* Hf0.5Zr0.5O2 (polar orthorhombic, No. 29) doped with Al and V on 9.38% and 9.38% of the cation sites respectively, stress-free, one quasi-random Hf13Zr13Al3V3O64 cell: LDA (remark: not checked against measurements) unit-cell parameter a 5.197 Å, unit-cell parameter b 4.927 Å, c-axis lattice parameter 4.972 Å
* rock salt Al0.67Sc0.33N with Zn on 2.08% of the cation sites and O on 2.08% of the anion sites, stress-free, one quasi-random Al31Sc16ZnN47O cell: r2SCAN+rVV10 (remark: not checked against measurements) unit-cell parameter a 4.218 Å
* zinc-blende-type AlN alloyed with Ga and Y at cation fractions of 12.5% and 12.5%, respectively, stress-free, one quasi-random Al36Ga6Y6N48 cell: r2SCAN (remark: not checked against measurements) unit-cell parameter a 4.495 Å
* ZnO in the flat-layer P6_3/mmc-type hexagonal structure (planarity imposed), 4.17% of cation sites occupied by Co, stress-free, one quasi-random Zn46Co2O48 cell: LDA (remark: not checked against measurements) unit-cell parameter a 3.370 Å, c-axis lattice parameter 4.417 Å
* Hf0.5Zr0.5O2 (polar orthorhombic, No. 29) doped with Ba and Nb on 6.25% and 12.5% of the cation sites respectively, stress-free, one quasi-random Hf13Zr13Nb4Ba2O64 cell: PBEsol (remark: not checked against measurements) unit-cell parameter a 5.280 Å, unit-cell parameter b 5.074 Å, c-axis lattice parameter 5.081 Å
* vacancy-compensated La-doped Pca2₁ Hf0.25Zr0.75O2, La on 6.25% of cation sites and vacancies on 1.56% of O sites, stress-free, one quasi-random Zr23Hf7La2O63 cell: r2SCAN (remark: not checked against measurements) unit-cell parameter a 5.309 Å, unit-cell parameter b 5.088 Å, c-axis lattice parameter 5.134 Å
* zinc-blende-type GaN alloyed with Sr and Si at cation fractions of 8.33% and 8.33%, respectively, stress-free, one quasi-random Ga40Sr4Si4N48 cell: r2SCAN+rVV10 (remark: not checked against measurements) unit-cell parameter a 4.543 Å
* B1-phase AlN with Li occupying 12.5% and V occupying 12.5% of cation sites, stress-free, one quasi-random Al36Li6V6N48 cell: LDA (remark: not checked against measurements) unit-cell parameter a 4.030 Å